barium magnesium lead germanide Ba2Mg2PbGe (space group Imma); PBEsol; longitudinal speed of sound in a polycrystal 3.347 km/s; transverse speed of sound in a polycrystal 1.984 km/s; elastic Debye temperature 209.3 K